Computed values

Compound	Space group	System	Theory	Surface energy [J/m2]
Y2CSe (11-20)	#166	5.6 Å film	DFT-PBEsol	1.71
TiVGeSi3 (100)	#5	6.2 Å film	MACE-MPA-0 (machine-learned potential)	1.62